Simulation summary

r2SCAN+rVV10 gives AlEt3 adsorbed on Si(111), with one CH3 on each top Si atom (coverage 0.87 per nm², intact) (remark: not checked against measurements; counts from the monomer, though the vapour can be largely dimers) an adsorption energy (negative if bound) of -0.60 eV.
r2SCAN+rVV10 predicts that the reaction Mo(NMe2)4 → Mo(NMe2)3* + NMe2* (Mo(NMe2)4 = tetrakis(dimethylamido)molybdenum) at a full inhibitor layer of butanethiol (bound by BuSH → C4H9* + S* + ½ H2; 2.7 per nm²), less one molecule per cell, on clean W(110) (1.48 nm² cell) (remark: the inhibitors move aside, over an unknown barrier) has a Bader charge of the reacting Mo atom at the transition state of 1.33 e and a Bader charge of the reacting N atom at the transition state of -1.16 e.
ωB97M-V/SMD//B3LYP-D4 predicts that aqueous-phase rupture of the Si–O linkage in Si(OSiH$_{3}$)(OH)$_{2}$-OSiH$_{3}$, a cluster mimicking SiO$_{2}$, by HF$_{2}$⁻ in the presence of NH$_{4}$⁺ (3 further explicit waters, etchant at 1 mol/L, its parts already together, associative path) (remark: this method missed its lab check; the change with temperature is unreliable) has a Gibbs energy barrier at 80 °C (largest rise from the reactants or any minimum reached first) of 66.9 kJ/mol and a log10 of the Eyring rate per bond in s⁻¹ (80 °C, 1 mol/L of preassociated etchant) of 3.0.
PBE0-D3(BJ)//ωB97X-D3(BJ) gives the gas-phase ion-pair formation e⁻ + c-C4F7 → c-C4F6⁺ + F⁻ + e⁻ (parent molecule: heptafluorocyclobutyl radical) (remark: not checked against measurements) a thermochemical threshold energy at 0 K of 9.98 eV.
r2SCAN predicts that an O atom (of a hydroxyl; neighbours In at 2.16 Å (which has 5 O), In at 2.33 Å (5 O), In at 2.34 Å (6 O); H at 0.967 Å; 0.97 Å from the defect) at interstitial H (charge +1; as a hydroxyl; nearest metals In at 2.7 Å, In at 2.7 Å, In at 2.7 Å, In at 2.8 Å and In at 2.9 Å) in amorphous In$_{2}$O$_{3}$ (remark: not checked against measurements; a learned potential made the glass; without the cell's charged background, about 0.2 eV higher per unit of positive charge; with the core hole its sign may differ) has an initial-state O 1s binding-energy shift (relative to its element's mean in the defect-free film) of 0.70 eV and an initial-state O 1s binding-energy shift (relative to the same atom without the defect) of 1.63 eV.
r2SCAN ΔSCF on HSE06 geometries gives an N atom (bonded to 1 H at 1.02 Å and 2 Si at 1.74 to 1.75 Å; 2.1 Å from the defect's centre; 2.0 Å into the amorphous Si3N4 from the interface at the Ga face (0001) of GaN) at an N vacancy (charge +1; 3.7 Å into the amorphous Si3N4 from the interface at the Ga face (0001) of GaN) in a stack of Si$_{3}$N$_{4}$/GaN (polar faces) (remark: atoms' shifts narrowly missed their lab check; one small model of the interface; includes a wider rearrangement of the stack; includes this model's interface dipole) a core-level N 1s binding-energy shift (relative to the mean line inside the GaN without the defect) of 0.91 eV.
HISS predicts that the complex formed by F at the O position and the O vacancy in baddeleyite-type HfO$_{2}$ (on the O site with 4 Hf neighbours at a mean 2.20 Å and the O site with 3 Hf neighbours at a mean 2.08 Å, net spin 0 μB at charge +1 and 1 μB at charge 0) (remark: the host also self-traps holes; such values missed their lab check) has an emission width at 0 K (hole capture at charge 0) of 0.49 eV.
HSE06 predicts that silicon dangling bond with two Si neighbors and one O neighbor, near the interface of a HfO$_{2}$/SiO$_{2}$ bilayer on Si(001) (0.6 Å into the Si from interface 1, the upper (001) face of Si against SiO2, total charge 0, reaction: Si• + H2 → Si-H + H) (remark: one path at one site in one model; the released atom ends up bonded, not free; this method missed its lab check) has a forward barrier of 1.23 eV, a reverse barrier of 0.73 eV and a reaction energy (final less initial state) of 0.50 eV.
PBEsol (partly with r2SCAN force constants) + T-matrix and Boltzmann transport predicts that Se at the O position in GaInO$_{4}$Zn [R3m, #160] (ordered model, (1 Ga + 3 Zn)-coordinated O site, neutral, 1e20 defects/cm³, averaged over directions) (remark: the same calculation in r2SCAN missed its lab check; the real, disordered material conducts heat much less well) has a lattice thermal conductivity at 300 K (with only the defect's mass change) of 21.5 W/(m K) and a lattice thermal conductivity at 300 K (with only the defect's force-constant change) of 19.8 W/(m K).
DD-PBE0 on HSE06 geometries predicts that the complex formed by C at the Al position and the O self-interstitial in corundum (Al$_{2}$O$_{3}$) (charge 0, spin 1/2, about C1 symmetry, nucleus: Al with 6 O at 1.80 to 2.02 Å, 1.86 Å from the atom with the most spin) (remark: this charge is never the stable one; the sign means little, as η is near 1) has a quadrupole coupling eQVzz/h of ²⁷Al of 7.73 MHz.
HSE06 on r2SCAN geometries gives Br-substituted SnO$_{2}$ (P42/mnm, O-site dopant fraction x = 3.12%, N_Br = 1.7×10²¹ cm⁻³) (periodic array of neutral dopants, at the undoped r2SCAN lattice, site symmetry m, no spin-orbit coupling) (remark: this method missed its lab check; another form is close in energy, and other methods may prefer it) an optical effective mass along c (undoped host with as many electrons in rigid bands) of 0.376 m_e and an optical effective mass perpendicular to c (undoped host with as many electrons in rigid bands) of 0.463 m_e.
PBE0-D3(BJ)/SMD//B3LYP-D4 with 12 explicit outer waters gives the formation of [VO$_{2}$(C$_{2}$H$_{4}$NO$_{2}$)(OH)]⁻ and H$_{2}$O from [VO$_{2}$(OH)$_{2}$]⁻ and C$_{2}$H$_{5}$NO$_{2}$ in aqueous media (ligand, in any protonation state: glycinate) (remark: not checked against measurements, and ωB97M-V/SMD's mean absolute error on binding constants is 1.8 log units) a log10 of the equilibrium constant at 25 °C of -3.2.
r2SCAN gives Fe migration by the vacancy mechanism in Ir [Fm-3m] (on Ir's site, paired with a vacancy of Ir) (remark: this method missed its lab check on differences between solutes) an activation energy of diffusion with equilibrium vacancies of 4.12 eV and an activation energy of diffusion at a fixed vacancy concentration of 2.46 eV.
harmonic transition-state theory on rev-vdW-DF2 gives the reaction SiCl2OC(CH3)(CHC(CH3)(O))* → SiClOC(CH3)(CHC(CH3)(O))* + Cl* on Si-terminated IrSi(011) (axes b < a < c) (remark: this method missed its lab check on barriers) a log10 of the forward rate constant in s⁻¹ (200 °C) of 11.4, a log10 of the forward rate constant in s⁻¹ (300 °C) of 11.6, a log10 of the forward rate constant in s⁻¹ (400 °C) of 11.8 and a log10 of the backward rate constant in s⁻¹ (300 °C, per site at unit coverages) of 2.5.
r2SCAN+rVV10 gives tricarbonyl(trimethylenemethane)ruthenium adsorbed on a full inhibitor layer of 1,3-dimethylimidazol-2-ylidene (bound by IMe → C5H7N2* + ½ H2; 3.4 per nm²) on bare Cu(111) (1.48 nm² cell) (remark: not checked against measurements) a molecular adsorption energy (negative if bound) of -0.48 eV.
RPBE on r2SCAN+rVV10 geometries predicts that one Ir atom on free-standing monolayer h-BN with a 21.8° tilt boundary of pentagons and heptagons, with N-N bonds (remark: the same calculation in r2SCAN+rVV10 missed its lab check) has a binding energy (at its deepest site, against the free atom, positive if bound) of 2.04 eV and an energy relative to an adatom on the pristine sheet (at its deepest site) of -1.81 eV.
LAK on r2SCAN geometries gives an O atom (bonded to 2 In and 1 Ga; 3.45 Å from the defect) at interstitial H (charge +1; as a hydroxyl; nearest metals Zn at 2.3 Å, Zn at 2.5 Å, Zn at 2.5 Å, In at 2.6 Å and Ga at 2.7 Å) in In-Ga-Zn oxide (amorphous, 1:1:4 metal atomic ratio) (remark: such values missed their lab check; a learned potential made the glass) a quadrupole coupling C_Q of ¹⁷O of 4.15 MHz.
r2SCAN+rVV10 with PBEsol's Born charges and ε∞ predicts that anatase TiO2 with 1 Sb for Ti and 1 N for O in 8 formula units (lowest arrangement found, stress-free, space group Cm, the ideal anatase cell's axes a ≤ b, single domain at 0 K and fixed strain) (remark: this method missed its lab check) has a permittivity between fields of ±1 MV/cm (along a) of 48.0, a polarization induced by 1 MV/cm (along a) of 4.16 μC/cm² and an energy density stored at 1 MV/cm (along a) of 2.07 J/cm³.
G₀W₀@r2SCAN + r2SCAN+rVV10 relaxation energies predicts that Re at the Mo position in 2H-MoTe$_{2}$ (remark: spin-orbit coupling matters here, and is left out; less sure for a partly filled d or f shell; not converged with the cell's size; not checked against measurements) has a transition level above valence band (+1/0) of 0.79 eV.
PBEsol gives substoichiometric polar Pca2_1 ZrO$_{2}$ with uncompensated oxygen vacancies occupying 6.25% of the O sublattice (stress-free, Zr32O60 cell, uniform polarization reversal with the polar and spacer layers swapping roles) (remark: not checked against measurements; an electronic state is unsure; a structure has almost no gap, so the k-mesh may be too coarse) an energy of the reversed state relative to the start, with the dopants left in place of 30.2 meV per formula unit.
LC-ωPBE-D3(BJ)/SMD//B3LYP-D4 predicts that the aqueous cleavage of the Sn-O bond of Sn(CH3)(OH)2-OSn(OH)2CH3 (a cluster model of a tin-oxo resist) by oxalic acid (3 further explicit waters, etchant at 1 mol/L, a path on which the metal first binds the new group) (remark: this method missed its lab check; the metal has fewer neighbors than in many solids, so may react far more easily than its film; the metal may hold too few waters; ωB97M-V's barriers on metals are below measured ones; forms with a further bridge, which can be much lower, were left out) has a Gibbs energy barrier at 25 °C (largest rise from the reactants or any minimum reached first) of 37.6 kJ/mol and a log10 of the Eyring rate per bond in s⁻¹ (25 °C, 1 mol/L of etchant) of 6.2.
CCSD(T)//ωB97X-D3(BJ) gives the gas-phase dissociative ionization e⁻ + YCl3(AsH3) → YCl2(AsH3)⁺ + Cl + 2 e⁻ (remark: not checked against measurements) a thermochemical threshold energy at 0 K of 11.34 eV.
r2SCAN + Boltzmann transport with a constant mean free path gives AgLuPb [P$\bar{6}$2m, #189] (r2SCAN structure) (remark: not checked against measurements) a transverse orbital magnetoresistance Δρ/ρ (averaged over three axes, with field times mean free path at 100 T nm) of 2.5 %, a transverse orbital magnetoresistance Δρ/ρ (averaged over three axes, with field times mean free path at 1000 T nm) of 94 %, a longitudinal orbital magnetoresistance Δρ/ρ (averaged over three axes, with field times mean free path at 100 T nm) of 0.71 % and a longitudinal orbital magnetoresistance Δρ/ρ (averaged over three axes, with field times mean free path at 1000 T nm) of 15 %.
transition-state theory on r2SCAN+rVV10 gives one CH4 molecule in phosphosilicate glass with one P to eight Si (modelled as Si32P4O74) (at one cell's bottleneck, in a ring of 7 Si, 2 P and 9 O atoms, centred 1.8 Å from the nearest atom of the undisturbed glass, closest contact H to O 2.02 Å) (remark: not checked against measurements; the glass is a bond-switching model; uncertain by an order of magnitude or more; a real film may be far more permeable) a log10 of the permeability in mol/(m s Pa) (that cell's, dilute gas, 25 °C) of -45.3, a log10 of the permeability in mol/(m s Pa) (that cell's, dilute gas, 200 °C) of -34.3, a log10 of the permeability in mol/(m s Pa) (that cell's, dilute gas, 400 °C) of -28.6 and a log10 of the permeability in mol/(m s Pa) (that cell's, dilute gas, 900 °C) of -22.8.